Computed values

monoclinic ZrO2 [P21/c], Cr on Zr's site, charge -2, spin 2, about C1 symmetry, nucleus: O with 1 Cr at 2.00 Å and 2 Zr at 2.00 to 2.10 Å, 2.0 Å from the atom with the most spin by HSE06 -> principal ¹⁷O hyperfine value (smallest in size) 2.64 MHz, principal ¹⁷O hyperfine value (middle in size) 2.89 MHz, principal ¹⁷O hyperfine value (largest in size) 3.52 MHz, core-polarization part of the isotropic ¹⁷O hyperfine coupling -0.23 MHz
one Ga atom on free-standing monolayer 1H-MoS2 with three empty S columns about one ring by r2SCAN+rVV10 (remark: this method missed its lab check) -> binding energy (at its deepest site, against the free atom, positive if bound) 3.62 eV, energy relative to the free atom (at the transition state for passing through) -2.70 eV, energy relative to bulk Ga (at its deepest site) -0.58 eV, energy relative to bulk Ga (at the transition state for passing through) 0.33 eV, energy relative to an adatom on the pristine sheet (at its deepest site) -2.20 eV, energy relative to an adatom on the pristine sheet (at the transition state for passing through) -1.28 eV
bulk AlAs (F-43m) in which Te substitutes for 6.25% of the As (N_Te = 1.4×10²¹ cm⁻³), periodic array of neutral dopants, at the undoped r2SCAN lattice, no spin-orbit coupling by LAK on r2SCAN geometries (remark: the same calculation in HSE06 missed its lab check) -> computed change in the band gap (undoped host with as many electrons in jellium) -0.010 eV, optical effective mass (undoped host with as many electrons in jellium) 0.461 m_e, unscreened plasma energy (undoped host with as many electrons in jellium) 2.02 eV
cubic Y2O3, pair made of Zr replacing Y and Zr replacing Y, charge -1, spin 1/2, on the Y site with 6 O at a mean 2.28 Å and the Y site with 6 O at a mean 2.28 Å, about C1 symmetry, nucleus: Zr with 6 O at 2.16 to 2.26 Å, part of the defect and with the most spin by PBEsol on HSE06 geometries (remark: hardly checked against measurements for such a metal; the orbital term is left out, and may be large; the isotropic part lacks core polarization) -> axial ⁹¹Zr hyperfine coupling b (A∥ = a + 2b) -11.0 MHz
fluorinated bixbyite In2O3(111) surface (3.4 bridging F/nm²), surface In atom (bonded to 5 O, and to O of the adsorbate; 1.5 Å below the adsorbate-free surface's top heavy atom; one of 2 alike) beside reacted HCOOH (split into CHO2 (on In) and H (on O)), coverage 0.56 per nm² by r2SCAN ΔSCF on r2SCAN+rVV10 geometries (remark: its lab check passed, but had no case like this; its calibration, in a metal, may not carry over; other products may be lower) -> core-level In 3d5/2 binding energy (from the vacuum level of the adsorbate-free surface, calibrated to one measured line) 450.17 eV
SiH3CH3* → SiH2CH3* + H* on the Ni-terminated (100) surface of δ-Ni2Si (b < a < c setting) with 7.6 CH3/nm² preadsorbed, 1.05 nm² cell by RPBE//rev-vdW-DF2 (remark: not checked against measurements; the surface itself rearranges; the layer rearranges into a higher form than its reference, and a lower one may exist; the search may have missed a lower arrangement of the layer) -> reaction energy (each species adsorbed separately) 1.15 eV
Ti(N(CH3)2)2Cl2 adsorbed on Si-terminated C54-TiSi2(111) precovered with 17.6 Ti per nm², 1.36 nm² cell by RPBE//rev-vdW-DF2 (remark: the same calculation in rev-vdW-DF2 missed its lab check on clean surfaces; the program warned about an electronic state; an adsorbed state may be short-lived; it may split as it lands) -> adsorption energy (negative if bound) -2.27 eV, change in adsorption energy from the clean surface (positive if weaker) -2.45 eV
amorphous In-Ga oxide (In:Ga = 2:1), Ga atom (bonded to 5 O; 3.27 Å from the defect) at interstitial H (charge +1; as a hydroxyl; nearest metals In at 2.6 Å, In at 2.8 Å, In at 2.8 Å, Ga at 3.3 Å and In at 3.6 Å) by LAK on r2SCAN geometries (remark: such values missed their lab check; a learned potential made the glass) -> quadrupole coupling C_Q of ⁷¹Ga 21.4 MHz
Zn2SnO4 (P4122), with 6.25% of Zn replaced by W (1.5 × 10^21 cm^-3), periodic array of neutral dopants, site beside 6 O, at the undoped r2SCAN lattice, site symmetry 2, no spin-orbit coupling by HSE06 on r2SCAN geometries (remark: not checked against measurements) -> dopant scattering potential for electrons (rms matrix element times cell volume, between states 0.81 Å⁻¹ apart and 1.69 eV from the band edge) 12 eV Å³
Ga-Zn-O in the amorphous phase (Ga:Zn at. ratio 2:1), Ga atom (with a share of the trapped electrons; neighbours O at 1.91, 1.93 and 1.96 Å; nearest metal Zn at 2.37 Å; 2.37 Å from the defect) at an O vacancy holding one H (charge -1; as H on metal; the missing O was bonded to 2 Ga and 1 Zn; nearest metals Zn at 1.8 Å, Ga at 1.8 Å, Ga at 2.4 Å, Ga at 3.0 Å and Ga at 3.2 Å) by r2SCAN (remark: such values missed their lab check; a learned potential made the glass; it may ionize in a larger cell; metals trap two of the electrons) -> quadrupole coupling C_Q of ⁷¹Ga 16.4 MHz, field-gradient asymmetry η 0.80
reaction MoO2Cl2* + SiI3* → MoO2Cl* + SiClI3* on Mo/Si-terminated tetragonal MoSi2(110) by r2SCAN+rVV10//rev-vdW-DF2 (remark: this method puts whole depositions too far uphill) -> reaction energy (each species adsorbed separately) 0.67 eV
the gas-phase protolysis TaBr5 + CH3SH → Ta(CH3S)Br4 + HBr by PBE0-D3(BJ)//ωB97X-D3(BJ) (remark: the same calculation in ωB97M-V missed its lab check on activation energies; the saddle lies below the separated products) -> activation enthalpy at 298 K (from separated reactants, singlet path) 5.5 kJ/mol
atomic phosphorus (one atom) on free-standing pristine ML 1H-WSe2 by HSE06-D3(BJ) on r2SCAN+rVV10 geometries (remark: barely checked against measurements; a lower state that displaces an atom of the sheet isn't counted) -> binding energy (at its deepest site, against the free atom, positive if bound) 0.52 eV
an As vacancy with added F near the interface of Al2O3 on As-terminated GaAs(001), 0.7 Å into the GaAs from interface 1, the upper As-terminated (001) face of GaAs against Al2O3 by TASK (remark: one site in one model; shallow levels aren't counted; its depth differs with its charge) -> stable charge across the gap of GaAs 0.00 e
polar orthorhombic (Pca21) ZrO2 with Ba on 6.25% of the cation sites and W on 6.25% of the cation sites, stress-free, one quasi-random Zr28Ba2W2O64 cell, lowest unconstrained path found for polarization reversal in 32 formula units by r2SCAN+rVV10 (remark: not checked against measurements; its saddle is one of uniform reversal) -> switching barrier 1.1 meV per formula unit
Cu(110) (clean surface), surface Cu atom (bonded to 7 Cu, and to N of the adsorbate; 0.1 Å above the adsorbate-free surface's top heavy atom; one of 2 alike) beside the adsorbed product of the step SiMe3(NMe2) → SiMe3* + NMe2*, coverage 0.93 per nm² by r2SCAN+rVV10 (remark: the product may have lower forms) -> shortest bond length Cu-Cu 2.49 Å, longest bond length Cu-Cu 2.59 Å, bond length Cu-N (to the adsorbate) 1.98 Å
4H-SiC [P63mc], vacancy of Si next to interstitial F, in its lowest form at each charge by HSE06 (remark: the spin is unsure; not checked against measurements) -> transition level above the valence band top at a hydrostatic volume change of -1.5% (0/-1) 1.836 eV, transition level above the valence band top at a hydrostatic volume change of +1.5% (0/-1) 1.848 eV, transition level above the valence band top at -2% biaxial strain in the (001) plane (0/-1) 1.883 eV, transition level above the valence band top at +2% biaxial strain in the (001) plane (0/-1) 1.687 eV, transition level above the valence band top at -1% strain under uniaxial stress along [100] in the most favourable orientation (0/-1) 1.753 eV, transition level above the valence band top at +1% strain under uniaxial stress along [100] in the most favourable orientation (0/-1) 1.780 eV
gaseous MgPhCl, name: chloro(phenyl)magnesium by ωB97M-V//ωB97X-D3(BJ) (remark: not checked against measurements) -> vertical ionization energy 9.07 eV, adiabatic ionization energy (the cation is rearranged) 8.30 eV, vertical electron affinity 0.07 eV, adiabatic electron affinity 0.68 eV, anion vertical detachment energy 1.35 eV
Hf(NH)Br* + H* -> Hf(NH)* + HBr* on Hf/N-terminated HfN (100) by harmonic transition-state theory on optB88-vdW//rev-vdW-DF2 (remark: the same calculation in rev-vdW-DF2 missed its lab check on barriers; freeing the products takes more than this barrier; probably too high; only an estimate, as no saddle converged; a reactant or product has no intact minimum) -> log10 of the forward rate constant in s⁻¹ (200 °C, per site at unit coverages) -24.5, log10 of the forward rate constant in s⁻¹ (300 °C, per site at unit coverages) -17.6, log10 of the forward rate constant in s⁻¹ (400 °C, per site at unit coverages) -12.7
a-HfO2-coated MoS2 monolayer, Hf atom (bonded to 6 O at 1.95 to 2.69 Å; 2.5 Å from the defect's centre; 2.5 Å into the amorphous HfO2 from the interface) at an O vacancy (charge +2; 1.1 Å into the amorphous HfO2 from the interface) in a stack by PBEsol ΔSCF on HSE06+D3(BJ) geometries (remark: atoms' shifts narrowly missed their lab check; one small model of the interface; the defect has rebonded away from its first site; the frozen core made Hf's shifts 21% too large in test molecules) -> core-level Hf 4f binding-energy shift (relative to the same atom without the defect) 0.83 eV, initial-state part of the Hf 4f shift (relative to the same atom without the defect) 0.87 eV, final-state (screening) part of the Hf 4f shift (relative to the same atom without the defect) -0.04 eV
alpha-Al2O3, pair made of an interstitial H atom and Y replacing Al, charge +1, atom: Al with 6 O at 1.78 to 2.19 Å, 2.1 Å from the defect by PBEsol ΔSCF on r2SCAN geometries (remark: such values missed their lab check, which had only other elements) -> core-level Al 2p binding-energy shift (relative to the perfect crystal) 0.57 eV
gaseous InMe2(GeH3), name: (germyl)dimethylindium by G0W0@ωB97X-D3(BJ)//ωB97X-D3(BJ) (remark: not checked against measurements) -> binding energy of occupied level 8 (counted from the highest, with levels of like energy grouped) 24.1 eV
reaction Rh(acac)(cod)* → Rh(cyclo[CH2CH2CHCHCH2CHCHCH])(acac)* + H* on Rh(100), acac: acetylacetonate, cod: 1,5-cyclooctadiene by harmonic transition-state theory on rev-vdW-DF2 (remark: this method missed its lab check on barriers) -> log10 of the forward rate constant in s⁻¹ (200 °C) 8.7, log10 of the forward rate constant in s⁻¹ (300 °C) 9.5, log10 of the forward rate constant in s⁻¹ (400 °C) 10.0, log10 of the backward rate constant in s⁻¹ (300 °C, per site at unit coverages) 5.9, log10 of the reaction probability per collision from the gas (300 °C) 0.0
Ru(0001) (clean), band of the symmetric C-H stretch of CH3 bonded to Al (one mode per cell) at the reacting site after the step AlMe2(OiPr) → AlMe(OiPr)* + Me*, 1.0 nm² cell by PBEsol (remark: such values missed their lab check in r2SCAN+rVV10; the product may have lower forms) -> harmonic wavenumber 2938 cm-1